Task: estimate the r2SCAN meta-GGA result for the (112) face of In4PtSr (space group Cmcm) (terminated by In over Pt).
Answer: displacement of surface indium atoms away from the middle of the slab 0.07 Å

Q: What does r2SCAN meta-GGA give for the (0001) face of C14 Os2Sm (terminated by half a plane of Os over Sm)?
A: The displacement of surface osmium atoms away from the middle of the slab is -0.50 Å.

Task: estimate the r2SCAN meta-GGA result for the (110) face of zinc metaborate (space group C2/c) (terminated by O over B).
Answer: displacement of surface oxygen atoms away from the middle of the slab -0.05 Å

Task: estimate the r2SCAN meta-GGA result for the (010) face of CdO6Sr2W (space group P21/c) (terminated by O over O).
Answer: displacement of surface oxygen atoms away from the middle of the slab -0.17 Å

Task: estimate the r2SCAN meta-GGA result for the (110) face of F10RbSm3 (space group Fm-3m) (terminated by F (out of 5 F) over 2 F, 2 Sm, 4 F (out of 5 F) and Rb2Sm2F6).
Answer: displacement of surface fluorine atoms away from the middle of the slab 0.03 Å

Task: estimate the r2SCAN meta-GGA result for the (10-13) face of InLaPt2 (space group P63/mmc) (terminated by half a plane of In over LaPt2).
Answer: displacement of surface indium atoms away from the middle of the slab -0.11 Å

Q: What does r2SCAN meta-GGA give for the (12-1) face of LiO4SiY (space group P21/c) (terminated by Li over O, O, 2 O, 2 O, O, O and LiY2Si2)?
A: The displacement of surface lithium atoms away from the middle of the slab is -0.28 Å.

Task: estimate the r2SCAN meta-GGA result for the (001) face of ruthenium monosilicide (space group Immm) (terminated by Ru over 2 Si).
Answer: displacement of surface ruthenium atoms away from the middle of the slab -0.22 Å

Q: What does r2SCAN meta-GGA give for the (110) face of calcium molybdate (space group I41/amd) (terminated by 2 O over CaMo)?
A: The displacement of surface oxygen atoms away from the middle of the slab is 0.03 Å.

Q: What does r2SCAN meta-GGA give for the (011) surface of Gd2Cu(SO4)2(TeO3)2 (space group P-1) (ending in half a plane of O over O, half a plane of S, O, half a plane of O and Gd)?
A: The displacement of surface oxygen atoms away from the middle of the slab is -0.13 Å.

Task: estimate the r2SCAN meta-GGA result for the (10-11) face of AlPd2Y (space group P63/mmc) (terminated by half a plane of Al over Y).
Answer: displacement of surface aluminum atoms away from the middle of the slab -0.28 Å

Q: What does r2SCAN meta-GGA give for the (100) face of rock-salt yttrium monosulfide (terminated by YS over YS)?
A: The displacement of surface yttrium atoms away from the middle of the slab is -0.20 Å and the displacement of surface sulfur atoms away from the middle of the slab is 0.17 Å.

Q: What does r2SCAN meta-GGA give for the (10-10) face of AsBeNa (space group P63/mmc) (terminated by half a plane of Na over BeAs)?
A: The displacement of surface sodium atoms away from the middle of the slab is 0.27 Å.

Task: estimate the r2SCAN meta-GGA result for the (211) surface of Ba (space group Im-3m) (ending in half a plane of Ba over Ba).
Answer: displacement of surface barium atoms away from the middle of the slab -0.17 Å

Task: estimate the r2SCAN meta-GGA result for the (0001) face of Ni2In-type GaMnPt (terminated by half a plane of Mn over PtGa).
Answer: displacement of surface manganese atoms away from the middle of the slab -0.28 Å

Task: estimate the r2SCAN meta-GGA result for the (001) face of AuBaO3Sr (space group C2/m) (terminated by Ba over O).
Answer: displacement of surface barium atoms away from the middle of the slab -0.17 Å